First-principles data

formula  space group  system  functional  remark  result  observed
monoclinic Rh2Pt5  C2/m  under uniaxial strain of -1% in the [100] direction  r²SCAN  -  a-axis lattice constant 8.640 Å; cell parameter along the b axis 3.920 Å; cell length c 6.206 Å; D_calc 18.86 g/cm^3; average nearest-neighbor distance ⟨d_NN⟩ 2.726 Å; shortest Pt nearest-neighbour distance 2.718 Å  -
monoclinic HfMo2VN4  Cm  -  PBEsol  doubtful: the cells may differ in a second way, such as a distortion that only some of them made, so their differences needn't come from the stated change  density of states within about 0.4 eV of the Fermi energy 0.416 states/eV per atom  -
tetragonal Li2SrGeSe4  I-42m  at a pressure of 1 GPa  SCAN  -  calculated bandgap energy 1.61 eV  -
tetragonal AIS  -  (001) biaxial strain, ε = +1.5%  PBE0-1/3  -  calculated bandgap energy 2.78 eV  unstrained AgInS2 (chalcopyrite, I-42d): band gap = 1.9 eV
tetragonal Rb4NaAgLi2Te4  I-42m  -  PET-OMat-S (machine-learned potential)  -  single-crystal elastic constant C44 7.86 GPa; Poisson's ratio (Voigt–Reuss–Hill average) 0.278; polycrystalline P-wave velocity 2.767 km/s; shear sound speed (polycrystalline) 1.535 km/s; θ_D from elastic constants 156.2 K  -
BaCaAg2As2  P-3m1  -  r²SCAN+D3(BJ)  -  calculated minimum vertical band gap 0.210 eV  -
orthorhombic CuW3  Immm  -  LDA  doubtful: it includes the strain energy of another functional's geometry  formation energy from the elements 0.36 eV/atom  -
monoclinic CoSnTe  P21/c  -  vdW-DF-C09  doubtful: the gap is so narrow that the bands may be crossed or inverted  calculated minimum vertical band gap 0.227 eV  -